Computed values

Compound; Symmetry; System; Functional; Remark; Result
hydroxylated monoclinic HfO2(-111), with 2.3 terminal OH and 2.3 bridging OH per nm²; -; reaction O-H* + Mn(EtCp)2 → O-Mn(EtCp)* + EtCpH (first ligand exchange), 1.31 nm² cell; RPBE//r2SCAN+rVV10; "not checked against measurements; the gas's spin state is unsure"; "reaction energy (from the separated reactants to the separated products) -0.21 eV; reaction energy (from the separated reactants to the separated products, at the best site found) -0.12 eV; reaction energy (from the separated reactants to the adsorbed products, before desorption) 0.86 eV"
aqueous-phase oxidation of Si(GeH₃)₃-GeH₃ (a cluster representing SiGe) at the Si-Ge bond by the ClO⁻ ion; -; 3 further explicit waters, etchant at 1 mol/L, one-step oxidation; LC-ωPBE-D3(BJ)/SMD//B3LYP-D4; "this method missed its lab check; the change with temperature is unreliable; only the oxidant's O transfer was searched, and its Cl transfer may be much faster; ωB97M-V's barriers for Ge and SiGe are far above those from measured etch rates"; log10 of the Eyring rate per bond in s⁻¹ (80 °C, 1 mol/L of etchant) -3.8
reactant complex of the gas-phase reaction Ru(acac)2(CO) + SiH3NHSiH3 → RuH(N(SiH3)2)(acac)2(CO); -; "singlet; second reactant: a molecular model of an imide bridge; surface modeled: silicon nitride; acac: acetylacetonate"; ωB97X-D3(BJ); -; "entropy at 298 K and 1 bar relative to the separated reactants -199.1 J/(mol K); total Hirshfeld charge on the first reactant's atoms -0.09 e"
monoclinic gallium oxide; -; boron dopant on a gallium site (B_Ga), tetrahedral Ga site, neutral, B relaxed off the site; PBEsol (partly with r2SCAN force constants) + T-matrix; not checked against measurements; lowest resonant phonon-scattering frequency (sharp or broad, from the scattering phase shifts) 5.8 THz
interface-adjacent O vacancy in the Al₂O₃/In₀.₅Ga₀.₅As(001) heterostructure with a cation-terminated In₀.₅Ga₀.₅As surface; -; 5.8 Å into the amorphous Al2O3 from interface 1, the upper cation-terminated (001) face of In0.5Ga0.5As against Al2O3, total charge 0, reaction: the O vacancy + H2 → 2 H on its cations; HSE06; "one path at one site in one model; not checked against measurements"; "energy of the initial state relative to the neutral site alone and H2 in the gas 0.97 eV; energy of the transition state relative to the neutral site alone and H2 in the gas 1.07 eV; energy of the final state relative to the neutral site alone and H2 in the gas -0.90 eV"
substrate-free ultrathin film of anatase-type TiO₂ (parent space group I41/amd, (101) orientation, 6 cation layers); -; 2×1 cell, bare, doped with 1 Zn for Ti and 1 O vacancy per 39 Å² cell, dopants in the outermost cation layer; LDA on r2SCAN+rVV10 geometries; the same calculation in r2SCAN+rVV10 missed its lab check; segregation energy from the film's middle (negative if favorable) -1.168 eV per Zn
β-Si₃N₄ (0001) surface with NH₂ and NH densities of 6.0 and 6.0 nm⁻², respectively; -; reaction N-H* + MnCp2 → N-Mn(C5H5)* + CpH (first ligand exchange), 1.50 nm² cell; ωB97M-V//r2SCAN+rVV10; r2SCAN+rVV10 missed its lab check on barriers; "activation barrier (from the adsorbed state) 1.45 eV; transition-state energy (relative to the separated reactants) 0.58 eV; reverse barrier (from the adsorbed products) 0.50 eV; overall barrier (largest rise from any state to a later one, desorption included) 1.45 eV"
the reaction Rh(cyclo[CCH2CH2CHCHCH2CH2CH])(EtCp)* → Rh(EtCp)* + cyclo[CCH2CH2CHCHCH2CH2CH]* on Rh(100); -; -; harmonic transition-state theory on r2SCAN+rVV10//rev-vdW-DF2; "the same calculation in rev-vdW-DF2 missed its lab check on barriers; a much lower path may exist; DFT didn't follow the whole path; the saddle is mainly another motion than the bond's breaking"; log10 of the backward rate constant in s⁻¹ (300 °C, per site at unit coverages) -3.5
gaseous W(CO)5(SMe2)⁻; -; doublet, in loosely held pieces, anion of: pentacarbonyl(dimethyl sulfide)tungsten; ωB97X-D3(BJ); -; "Hirshfeld charge on the W atom -0.04 e; Hirshfeld spin population on the W atom 0.33"
amorphous oxide with a metal composition of In:Ga:Zn = 1:2:1; -; "O atom (bonded to 1 In, 1 Ga and 1 Zn; to 2 In, 1 Ga and 1 Zn without the defect; 3.02 Å from the defect) at interstitial H (charge -1; as a hydroxyl; nearest metals Zn at 2.3 Å, Zn at 2.4 Å, Zn at 2.6 Å, Ga at 2.8 Å and Ga at 3.5 Å)"; LAK on r2SCAN geometries; "such values missed their lab check; a learned potential made the glass; metals trap two of the electrons, and in HSE06 such forms are almost never as stable as charge +1; includes a lasting rearrangement of the glass"; quadrupole coupling C_Q of ¹⁷O 4.36 MHz
gaseous FeCpMe(CO)2; -; name: dicarbonyl(cyclopentadienyl)(methyl)iron; B2GP-PLYP-D3(BJ)//ωB97X-D3(BJ); "not checked against measurements; the double hybrid and the other functionals disagree; spin-contaminated"; adiabatic electron affinity -0.44 eV
zinc-blende gallium phosphide; F-43m, No. 216; hafnium dopant on a gallium site (Hf_Ga), charge -1, spin 1, about C3v symmetry, nucleus: P with 4 Ga at 2.35 to 2.36 Å, 5.98 Å from the atom with the most spin, mean of 6 alike; HSE06; the isotropic part lacks core polarization; "principal ³¹P hyperfine value (smallest in size) 11.9 MHz; principal ³¹P hyperfine value (middle in size) 12.5 MHz; principal ³¹P hyperfine value (largest in size) 14.6 MHz"
the reaction SiH2I2* → SiH2I* + I* on Si-terminated MnP-type RhSi(011) (axes b < a < c) precovered with 12.6 Si per nm²; -; 1.58 nm² cell; rev-vdW-DF2; "this method missed its lab check on clean surfaces' barriers; the search may have missed a lower arrangement of the layer"; "activation barrier from the adsorbed reactant 0.24 eV; reverse activation barrier from the separately adsorbed products 1.23 eV; energy of the transition state relative to the gas-phase reactant -0.40 eV"
reaction AlH3(N(CH3)3)* → AlH3* + N(CH3)3* on Al-terminated RuAl(100) precovered with 7.4 CO per nm²; -; 1.07 nm² cell; harmonic transition-state theory on RPBE//rev-vdW-DF2; "only an estimate, as no saddle converged; may be too fast, as any rise to the separated fragments isn't counted"; "log10 of the forward rate constant in s⁻¹ (200 °C) 5.6; log10 of the forward rate constant in s⁻¹ (300 °C) 7.0; log10 of the forward rate constant in s⁻¹ (400 °C) 8.1; log10 of the reaction probability per collision from the gas (300 °C, if the layer doesn't block it) -4.3"
breakdown of CH₃N(CH)CH₂ already adsorbed on platinum (111) into CH₃NCH₂* and CH*; -; -; harmonic transition-state theory on r2SCAN+rVV10//rev-vdW-DF2; the same calculation in rev-vdW-DF2 missed its lab check on barriers; "log10 of the forward rate constant in s⁻¹ (200 °C) 0.4; log10 of the forward rate constant in s⁻¹ (300 °C) 2.6; log10 of the forward rate constant in s⁻¹ (400 °C) 4.1; log10 of the backward rate constant in s⁻¹ (300 °C, per site at unit coverages) -0.4"
Si₂H₆* on Cl-precovered Ru(0001), 5.9 Cl nm⁻²; -; 1.02 nm² cell; optB88-vdW//rev-vdW-DF2; "the same calculation in rev-vdW-DF2 missed its lab check on clean surfaces; an adsorbate has partly split; it may split as it lands"; adsorption energy (negative if bound) -2.54 eV
BN; F-43m; Cu on B's site, charge +1, spin 3/2, about Td symmetry, nucleus: Cu with 4 N at 1.80 Å, part of the defect and with the most spin; r2SCAN on HSE06 geometries; "transition-metal guests' couplings missed their lab check; much of the isotropic part may be the PAW potential's error; the orbital term is left out, and may be large"; isotropic ⁶³Cu hyperfine coupling a -178 MHz
bilayer of H-MoSeTe (Se-Mo-Te from the bottom) sliding from AbA BcB to AbA CaC stacking; -; sites lettered from the bottom, anions in capitals; rev-vdW-DF2; not checked against measurements; "lattice constant (fixed at the lone layer's) 3.409 Å; change in the electrostatic potential step (vacuum above minus below) 114.1 mV; switchable 2D polarization (half the magnitude of the change in the vertical dipole per area) 0.505 pC/m"
near-interface O vacancy in SiO₂/Si(001); -; 5.9 Å into the amorphous SiO2 from interface 1, total charge 0, reaction: Si-Si + HCl → Si-Cl + H-Si; r2SCAN + harmonic transition-state theory; "one path at one site in one model; may include a change elsewhere in the stack; only H's modes are counted; no tunnelling; not checked against measurements"; "kinetic isotope effect on the forward rate, hydrogen over deuterium (at 125 °C) 2.3; kinetic isotope effect on the forward rate, hydrogen over deuterium (at 400 °C) 1.9; kinetic isotope effect on the reverse rate, hydrogen over deuterium (at 125 °C) 2.5; kinetic isotope effect on the reverse rate, hydrogen over deuterium (at 400 °C) 1.8"
bixbyite indium oxide; Ia-3, No. 206; vanadium dopant on an indium site, C2-symmetric In site, charge +2; PBEsol (partly with r2SCAN force constants) + T-matrix; "not checked against measurements; the defect's scattering is probably a little low; a charged defect's resonance can depend on the cell's size"; lowest resonant phonon-scattering frequency (sharp or broad, from the scattering phase shifts) 3.8 THz
clean W(110) surface; -; band of the antisymmetric C-H stretch of CH3 bonded to Si and W (2 modes per cell) at the reacting site after the step SiMe3(NMe2) → SiMe3* + NMe2*, 1.1 nm² cell; r2SCAN+rVV10; "not checked against measurements; the product may have lower forms"; infrared intensity (per cell, field normal to the surface) 0.0 km/mol
polar orthorhombic (Pca21) Hf₀.₅Zr₀.₅O₂ with Sc on 3.12% of the cation sites and H on 1.56% of the anion sites; -; stress-free, one quasi-random Zr16Hf15ScO63H cell; PBEsol; not checked against measurements; theoretical band gap (counting any defect levels) 3.99 eV
amorphous oxide with a metal composition of In:Ga:Zn = 4:2:3; -; "O atom (bonded to 2 In and 1 Zn; 3.17 Å from the defect) at an O vacancy (charge 0; the missing O was bonded to 1 In, 1 Ga and 2 Zn; nearest metals Ga at 1.5 Å, Zn at 1.7 Å, Zn at 2.1 Å, In at 2.4 Å and Zn at 3.4 Å)"; LAK on r2SCAN geometries; "such values missed their lab check; a learned potential made the glass"; quadrupole coupling C_Q of ¹⁷O 3.95 MHz
the reaction Al(CH3CH(CH2)CH3)(Me-amd)* → Al(Me-amd)* + CH3CH(CH2)CH3* on Al-terminated Ni2Al3(10-11); -; Me-amd: N,N'-dimethylacetamidinate; optB88-vdW//rev-vdW-DF2; the same calculation in rev-vdW-DF2 missed its lab check; activation barrier from the adsorbed reactant 1.73 eV
cubic CoSi₂ (cobalt disilicide); Fm-3m, No. 225; additional atom of sulfur, having taken the site of one Co, which it pushed off; RPBE; "not checked against measurements; probably only metastable against splitting into two defects"; "formation energy relative to that of S's most stable site (extreme Co-rich limit, where a native defect costs no energy) 1.18 eV; formation energy relative to that of S's most stable site (extreme Si-rich limit, where a native defect costs no energy) 1.41 eV; formation energy relative to that of S's most stable site (chemical potentials midway between their two extremes) 0.96 eV"
HCl* dissociation to Cl* + H* on Pt-precovered (7.6 nm⁻²) Si-terminated PtSi(011) (axes b < a < c); -; 1.58 nm² cell; harmonic transition-state theory on r2SCAN+rVV10//rev-vdW-DF2; "the same calculation in rev-vdW-DF2 missed its lab check on clean surfaces' barriers; an adsorbed state may be short-lived; the layer has a lower arrangement that the search missed; the saddle has no imaginary mode on a rigid slab"; "log10 of the forward rate constant in s⁻¹ (200 °C) 11.2; log10 of the forward rate constant in s⁻¹ (300 °C) 11.4; log10 of the forward rate constant in s⁻¹ (400 °C) 11.5"
amorphous Ga-Zn-O with Ga:Zn = 1:5; -; "O atom (bonded to 1 Ga and 3 Zn; 3.43 Å from the defect) at interstitial H (charge +1; as a hydroxyl; nearest metals Zn at 2.4 Å, Zn at 2.5 Å, Zn at 2.6 Å, Zn at 2.8 Å and Zn at 2.8 Å)"; HSE06 on r2SCAN geometries; "such values missed their lab check; a learned potential made the glass"; quadrupole coupling C_Q of ¹⁷O -4.04 MHz
P migration toward the Al/Sc-terminated (111) face of Al₃Sc from just beneath it; -; 1.1 P atoms/nm², from its most stable site up to 2.15 Å deep to that on the surface; BEEF-vdW + harmonic transition-state theory on rescaled rev-vdW-DF2 geometries and vibrations; "not checked against measurements; a host atom moved far off its site; metastable, as a structure with a displaced host atom lies over 1 eV lower; the saddle leads to a state with a displaced host atom"; "log10 of the rate constant in s⁻¹ (200 °C) 11.9; log10 of the rate constant in s⁻¹ (300 °C) 12.1; log10 of the rate constant in s⁻¹ (400 °C) 12.2"
isolated Ta(ads) at step B (triangular microfacet) of Re(0001); -; -; transition-state theory on r2SCAN+rVV10; this method missed its lab check on barriers; "rate per path of hopping on the terrace (25 °C) 5.9e+07 s⁻¹; rate per path of hopping on the terrace (100 °C) 4.7e+08 s⁻¹; rate per path of hopping on the terrace (250 °C) 5e+09 s⁻¹; rate per path of hopping on the terrace (400 °C) 1.9e+10 s⁻¹"
thermal ALD of Co on Co(0001) from Co(CH2CHCH2)(CO)3, then H2O; -; doses: 10 Pa for 2 s then 100 Pa for 10 s, with 5 s purges; a mean-field microkinetic model on RPBE//rev-vdW-DF2 (worse than guessing on published processes); "this model missed its lab check; the model has no sink for the precursor's carbon, so any that stays limits growth; no sign that the precursor is stable; saturation is unsure, as dense layers rebuild the surface"; highest temperature of the ALD window (scanned from 50 to 400 °C) 400 °C
gaseous P(SMe)3⁺; -; doublet, cation of: tris(methanethiolato)phosphine; ωB97X-D3(BJ); -; zero-point energy 3.280 eV
monoclinic zirconia; P2₁/c, No. 14; sulfur dopant on an oxygen site (S_O), charge +1, spin 1/2, on the O site with 3 Zr at a mean 2.09 Å, about C1 symmetry, nucleus: Zr with 6 O at 2.06 to 2.27 Å and 1 S at 2.45 Å, 2.45 Å from the atom with the most spin; DD-PBE0 on HSE06 geometries; "this charge is never the stable one; the isotropic part lacks core polarization"; axial ⁹¹Zr hyperfine coupling b (A∥ = a + 2b) -3.18 MHz